Calculated properties

With a mean-field microkinetic model on rev-vdW-DF2 (worse than guessing on published processes), we obtain for the MoCp2H2/O2 thermal ALD process for Mo on Mo(321) (doses: 10 Pa for 2 s then 100 Pa for 10 s, with 5 s purges) (remark: this model missed its lab check; every site acts as a step edge in the model; the precursor already loosens a ligand as it lands; the model has no sink for the precursor's carbon, so any that stays limits growth; no sign that the precursor is stable; saturation is unsure, as dense layers rebuild the surface; rests on which adsorbates are assumed to crowd each other; the precursor may go on decomposing, so the real window may end far lower; the film may be impure) a top of the ALD temperature window over a 50 to 400 °C sweep of 400 °C.
With a mean-field microkinetic model on rev-vdW-DF2 (worse than guessing on published processes), we obtain for thermal IrAl ALD (substrate: Al/Ir-terminated IrAl(110), pulse sequence: Ir(CH2CHCH2)(CO)3, Al(N(CH3)2)3, H2) (doses: 10 Pa for 2 s then 100 Pa for 10 s then 100 Pa for 10 s, with 5 s purges) (remark: this model missed its lab check; growth from the precursor alone may be false; the model has no sink for the precursor's carbon, so any that stays limits growth; no sign that the precursor is stable; the precursor may go on decomposing, so the real window may end far lower; the film may be impure) a top of the ALD temperature window over a 50 to 400 °C sweep of 375 °C.
Calculations on thermal atomic layer deposition of RhSi from Rh(CH2CHCH2)(CO)2 and then Si2H6 on the silicon-terminated RhSi(011) surface (MnP structure, b < a < c) (doses: 10 Pa for 2 s then 100 Pa for 10 s, with 5 s purges) with a mean-field microkinetic model on rev-vdW-DF2 (worse than guessing on published processes) (remark: this model missed its lab check; growth from the precursor alone may be false; the model has no sink for the precursor's carbon, so any that stays limits growth; no sign that the precursor is stable; the precursor may go on decomposing, so the real window may end far lower; the film may be impure; a dose's limit may be the assumed depth at some temperatures) yield a top of the ALD temperature window over a 50 to 400 °C sweep of 325 °C.
With a mean-field microkinetic model on rev-vdW-DF2 (worse than guessing on published processes), we obtain for thermal ALD of Rh on Rh(111) from Rh(EtCp)(chd), then O2 (doses: 10 Pa for 2 s then 100 Pa for 10 s, with 5 s purges, chd: 1,3-cyclohexadiene) (remark: this model missed its lab check; the model has no sink for the precursor's carbon, so any that stays limits growth; no sign that the precursor is stable; rests on which adsorbates are assumed to crowd each other; the precursor may go on decomposing, so the real window may end far lower; the film may be impure) a top of the ALD temperature window over a 50 to 400 °C sweep of 400 °C.
With a mean-field microkinetic model on optB88-vdW//rev-vdW-DF2 (worse than guessing on published processes), we obtain for plasma-free ALD of ruthenium on (10-15)-oriented ruthenium (first pulse Ru(C6H6)(chd), second pulse H2O) (doses: 10 Pa for 2 s then 100 Pa for 10 s, with 5 s purges, chd: 1,3-cyclohexadiene) (remark: this model missed its lab check; every site acts as a step edge in the model; the precursor already loosens a ligand as it lands; the model has no sink for the precursor's carbon, so any that stays limits growth; no sign that the precursor is stable) a top of the ALD temperature window over a 50 to 400 °C sweep of 300 °C.
With a mean-field microkinetic model on optB88-vdW//rev-vdW-DF2 (worse than guessing on published processes), we obtain for WSi2 thermal ALD with alternating WBr5 and Si3H8 pulses, WBr5 first, on Si-terminated tetragonal WSi2(112) (doses: 10 Pa for 2 s then 100 Pa for 10 s, with 5 s purges) (remark: this model missed its lab check; growth from the precursor alone may be false; some by-products' volatility is assumed; saturation is unsure, as dense layers rebuild the surface; a dose's limit may be the assumed depth at some temperatures) a top of the ALD temperature window over a 50 to 400 °C sweep of 375 °C.
Calculations on thermal ALD of Ir on Ir(111) from IrCl(CO)3, then N2H4 (doses: 10 Pa for 2 s then 100 Pa for 10 s, with 5 s purges) with a mean-field microkinetic model on optB88-vdW//rev-vdW-DF2 (worse than guessing on published processes) (remark: this model missed its lab check; the model has no sink for the precursor's carbon, so any that stays limits growth; no sign that the precursor is stable) yield a top of the ALD temperature window over a 50 to 400 °C sweep of 250 °C.
With a mean-field microkinetic model on r2SCAN+rVV10//rev-vdW-DF2 (worse than guessing on published processes), we obtain for the PtCl2(CO)2/SiH3Cl thermal ALD process for PtSi on Si-terminated PtSi(011) (b < a < c) (doses: 10 Pa for 2 s then 100 Pa for 10 s, with 5 s purges) (remark: this model missed its lab check; growth from the precursor alone may be false; the model has no sink for the precursor's carbon, so any that stays limits growth; no sign that the precursor is stable; some by-products' volatility is assumed; saturation is unsure, as dense layers rebuild the surface; a dose's limit may be the assumed depth at some temperatures) a top of the ALD temperature window over a 50 to 400 °C sweep of 400 °C.
With a mean-field microkinetic model on r2SCAN+rVV10//rev-vdW-DF2 (worse than guessing on published processes), we obtain for the thermal ALD recipe for NiSi2 on silicon-terminated NiSi2(111) with NiCl2·TMEDA dosed before SiH3CH3 (doses: 10 Pa for 2 s then 100 Pa for 10 s, with 5 s purges, tmeda: tetramethylethylenediamine) (remark: this model missed its lab check; growth from the precursor alone may be false; the model has no sink for the precursor's carbon, so any that stays limits growth; no sign that the precursor is stable; some by-products' volatility is assumed; the precursor may be bound too weakly, as this method favours another spin; saturation is unsure, as dense layers rebuild the surface; a dose's limit may be the assumed depth at some temperatures) a top of the ALD temperature window over a 50 to 400 °C sweep of 400 °C.
With a mean-field microkinetic model on rev-vdW-DF2 (worse than guessing on published processes), we obtain for thermal ALD of RuSi on Ru/Si-terminated CsCl-type RuSi(110) from Ru(acac)2(CO)2, then SiCl4, then H2 (doses: 10 Pa for 2 s then 100 Pa for 10 s then 100 Pa for 10 s, with 5 s purges, acac: acetylacetonate) (remark: this model missed its lab check; the model has no sink for the precursor's carbon, so any that stays limits growth; no sign that the precursor is stable; some by-products' volatility is assumed; saturation is unsure, as dense layers rebuild the surface; the precursor may go on decomposing, so the real window may end far lower; the film may be impure) a top of the ALD temperature window over a 50 to 400 °C sweep of 400 °C.
Calculations on thermal atomic layer deposition of MoSi2 from Mo(C6H6)2, followed by SiH4 and then H2, on the Si-terminated (112) surface of tetragonal MoSi2 (doses: 10 Pa for 2 s then 100 Pa for 10 s then 100 Pa for 10 s, with 5 s purges) with a mean-field microkinetic model on rev-vdW-DF2 (worse than guessing on published processes) (remark: this model missed its lab check; the model has no sink for the precursor's carbon, so any that stays limits growth; no sign that the precursor is stable; saturation is unsure, as dense layers rebuild the surface; rests on which adsorbates are assumed to crowd each other; the precursor may go on decomposing, so the real window may end far lower; the film may be impure) yield a top of the ALD temperature window over a 50 to 400 °C sweep of 400 °C.